initially bare monoclinic ZrO2(-111), after replacing 5.3 O per nm² by S, 1.33 nm² cell | RPBE//r²SCAN+rVV10 | vacuum level offset between the modified and unmodified surfaces (modified minus unmodified), referenced to the bulk-like region of the slab 1.35 eV
HfZrO4 (space group P21), Ce on Zr's site, an ordered alloy | DD-RSH-CAM (remark: less sure for a partly filled d or f shell; the carriers may be the host's own; a charge may not be stable; not checked against measurements) | (-/2-) level relative to the valence band maximum 6.30 eV | (-/2-) level's depth below the conduction band minimum 0.44 eV
first-formed intermediate en route to Si-N bond rupture when H3PO4 attacks Si(NHSiH3)2F-NHSiH3 (a cluster representing silicon nitride) in water, 3 further explicit waters, etchant at 1 mol/L, associative path; at this point: adduct | B3LYP-D4/C-PCM | Si–N(leaving group) distance 1.754 Å | silicon–oxygen distance in the new bond 1.955 Å | bond angle between the newly attached and departing groups 91 °
removal of one bromine atom from an isolated TeOBr molecule to leave TeO | PBE0-D3(BJ)//ωB97X-D3(BJ) (remark: not checked against measurements) | bond strength (BDE, 0 K) 2.14 eV
β-Ga2O3 (space group C2/m), C interstitial defect (C_i), in its lowest form at each charge | HSE06 hybrid DFT (remark: not checked against measurements) | relaxation volume in charge state 0 13.4 Å^3 | dE_f/dε for biaxial strain in the (001) plane, tension positive, q = 0 -188 meV/% | strain coefficient of the formation energy for uniaxial stress along [100], tension positive, charge state q = 0 -27 meV/%
α-quartz SiO2 (space group P3221), Fe interstitial defect (Fe_i), net spin 3 μB at charge +1 and 4 μB at charge 0, in a metastable form at charge +1 | HSE06 hybrid DFT | (+/0) level relative to the valence band maximum 6.18 eV | (+/0) level's depth below the conduction band minimum 1.64 eV
SiBrCl2* → SiBrCl* + Cl* on Si-terminated TiSi(210) (b < c < a) | rev-vdW-DF2 (remark: this method missed its lab check) | activation energy (E_a) relative to the adsorbed reactant state 0.13 eV
cubic Al (space group Fm-3m), defect pair of copper and off-center fluorine, each replacing one aluminum atom,, 108-site supercell, 3.34 Å apart, on lattice sites 2.82 Å apart, sharing 1 host neighbour, F beside 3 Al | PBEsol on rescaled r²SCAN geometries (remark: the same calculation in r2SCAN missed its lab check on indium's pairs in Cu and Ag; takes r2SCAN's k-mesh correction, which is too large for this functional; may include binding to the vacancy beside F; may not be converged with the k-mesh) | E_b (positive if bound) 0.070 eV